{"formula": "Ca2CuIrO6", "sg": "#12", "xc": "r2SCAN+U", "net magnetization [μ_B/atom]": 0.00}
{"formula": "V4Mo5", "sg": "#12", "xc": "r2SCAN", "K0 [GPa]": 240}
{"formula": "Tl3MoF7", "sg": "#8", "xc": "r2SCAN+U", "abs(m_spin) on Mo (SOC) [μ_B]": 1.17, "net μ_spin (SOC) [μB per formula unit]": 2.00}
{"formula": "Ca3Pd2Sn3", "sg": "C2/m", "xc": "r2SCAN", "nearest-neighbour Pd–Sn distance [Å]": 2.66, "nearest-neighbour Ca–Pd distance [Å]": 2.77, "nearest-neighbour Ca–Sn distance [Å]": 3.24}
{"formula": "YNiTe2", "sg": "#10", "xc": "r2SCAN+rVV10", "net magnetization [μ_B/atom]": 0.00}
{"formula": "C13H9N3O6S2", "sg": "#2", "xc": "HSE06", "theoretical electronic band gap [eV]": 2.38}
{"formula": "barium titanium selenide", "sg": "#36", "xc": "r2SCAN+rVV10", "density of states at the Fermi level [per eV per atom]": 0.054}
{"formula": "Sc2Pt4GaAl", "sg": "#38", "xc": "r2SCAN", "theoretical electronic band gap [eV]": 0.00}